Computed values

CsLuSe2 [P63/mmc] by HSE06 => calculated least direct gap 3.37 eV
Sc2NF3 [Pn-3m] by r2SCAN => calculated least direct gap 2.06 eV